Computed values

Compound  Symmetry  System  Theory  Work function φ [eV]
InSe4Ta2  Pmm2, no. 25  (0 1 0) face  r²SCAN+rVV10  4.1